When a Ti2W(10-10) slab (space group P-3m1, No. 164) is calculated with r²SCAN, the surface formation energy is 2.33 J/m².

We ran r²SCAN on a La3InO6(221) slab (space group Cmc2_1, No. 36) and found that its surface formation energy is 0.93 J/m².

We ran r²SCAN on a Ga2SnO4(010) slab (space group Ama2, No. 40) and found that its surface formation energy is 0.76 J/m².

We ran r²SCAN on the (100) surface of Co3CdN (space group Pm-3m) and found that its surface formation energy is 1.54 J/m².

When a Sm4Re3Al5(010) slab (space group P2_1/m, No. 11) is calculated with r²SCAN, the surface formation energy is 1.42 J/m².

When a Be4Si3BC3N(20-21) slab (space group P6_3mc, No. 186) is calculated with r²SCAN (remark: may be polar), the surface formation energy is 2.15 J/m².

When an orthorhombic Ba2SiO4(001) slab (space group Pnma, No. 62) is calculated with r²SCAN, the surface formation energy is 0.65 J/m².

We ran r²SCAN on an Ir3Cu3Ga8(321) slab (space group Pm-3m, No. 221) and found that its surface formation energy is 0.82 J/m².

We ran r²SCAN on the (112) surface of ScGa2 (space group Imma) and found that its surface formation energy is 1.08 J/m².

We ran r²SCAN+rVV10 on an OsGe2(201) slab (space group Cmce, No. 64) and found that its surface formation energy is 1.72 J/m².

When a RhPtGe4(100) slab (space group P4/mmm, No. 123) is calculated with r²SCAN, the surface formation energy is 0.92 J/m².

We ran r²SCAN on an ErPt2 Laves phase(331) slab and found that its surface formation energy is 1.64 J/m².

We ran r²SCAN+rVV10 on a PtTcP8F24(110) slab (space group P-43m, No. 215) (remark: perhaps lowered by a distortion) and found that its surface formation energy is 0.08 J/m².

We ran r²SCAN on a MnFe6Co(01-15) slab (space group R-3m, No. 166) and found that its surface formation energy is 2.55 J/m².

When the (10-1) surface of Zr2WC3 (space group C2/m) is calculated with r²SCAN, the surface formation energy is 1.50 J/m².

When the (10-1) surface of Li3SiSe4 (space group P-1) is calculated with r²SCAN+rVV10, the surface formation energy is 0.27 J/m².

When the (10-1) facet of Pb15Zr16O45(TeO3) (space group C2, No. 5) is calculated with r²SCAN, the surface formation energy is 1.06 J/m².

When the (103) surface of Ti2OsIr2Ge2 (space group I-42d) is calculated with r²SCAN (remark: may be polar), the surface formation energy is 2.21 J/m².

When an ordered IrTe1.5Se1.5(110) slab (space group Pmn2_1, No. 31) is calculated with r²SCAN+rVV10, the surface formation energy is 0.83 J/m².

When the (11-1) surface of Sc2Zr3CoNi4Sn5 (space group C2) is calculated with r²SCAN, the surface formation energy is 1.81 J/m².

When a Bi23IrO36(10-1) slab (space group P1, No. 1) is calculated with r²SCAN, the surface formation energy is 0.43 J/m².

When a Ho2Ge2O7(110) slab (space group C2/m, No. 12) is calculated with r²SCAN, the surface formation energy is 1.05 J/m².

We ran r²SCAN on a PdTeO4(110) slab (space group Cmmm, No. 65) and found that its surface formation energy is 0.44 J/m².

We ran r²SCAN on a ZrMnZn4(331) slab (space group F-43m, No. 216) and found that its surface formation energy is 1.38 J/m².